DFT results

formula	symmetry	method	E_vac − E_F [eV]
(110) Ti4MoTe4 surface	I4/m, #87	DFT-r2SCAN	3.83
(0001) TlBi2Te4 surface	R-3m, #166	r2SCAN+rVV10	5.41
(332) Zr4SiAs surface	P4/mcc, #124	DFT-r2SCAN	3.89
(100) TiFe5 surface	F-43m, #216	DFT-r2SCAN	4.35